RPBE//rev-vdW-DF2 gives CHCHC adsorbed on Ir(211) (remark: the same calculation in rev-vdW-DF2 missed its lab check) a formation energy referenced to gas-phase CH4 and H2 of 3.21 eV. r2SCAN predicts that a Zn atom (bonded to 5 O; 3.82 Å from the defect) at interstitial H (charge -1; as H on metal; nearest metals Zn at 1.7 Å, In at 1.8 Å, Ga at 3.0 Å, Zn at 3.0 Å and Ga at 3.5 Å) in amorphous InGaZnO4 generated with a cooling rate of 270 K/ps (remark: such values missed their lab check; a learned potential made the glass; usually not the lowest form at this charge) has a ⁶⁷Zn quadrupole coupling constant (C_Q) of 21.3 MHz and an electric field gradient asymmetry parameter of 0.29.